Simulation summary

Task: estimate the HSE06 result for Fe4GaMnO24Sc2Y8 (space group I41).
Answer: calculated minimum direct energy gap 2.76 eV and calculated fundamental gap including spin–orbit effects 2.73 eV

Task: estimate the r2SCAN+U result for Fe4In5Mo6NaO32 (space group P1).
Answer: calculated minimum direct energy gap 1.67 eV

Task: estimate the HSE06 result for cubic CsFeO2.
Answer: calculated minimum direct energy gap 5.07 eV and ρ_calc 4.73 g/cm3

Q: What does HSE06 give for Ba3F12In2 (space group P4/mbm)?
A: The calculated minimum direct energy gap is 7.05 eV.

Task: estimate the HSE06+D3 result for CoO7Ta2 (space group C2/m).
Answer: calculated minimum direct energy gap 2.88 eV and ρ_calc 7.15 g/cm3

Task: estimate the r2SCAN+U result for Cu3CdO4 (space group Pm-3n).
Answer: calculated minimum direct energy gap 1.28 eV

Q: What does r2SCAN+U+rVV10 give for FeLaO5Sn (space group P21)?
A: The calculated minimum direct energy gap is 2.77 eV.

Q: What does HSE06 give for As4Tc (space group C2/c)?
A: The calculated minimum direct energy gap is 1.12 eV, the calculated fundamental gap including spin–orbit effects is 0.88 eV, the ρ_calc is 6.96 g/cm3 and the energy relative to competing phases is -15 meV atom⁻¹.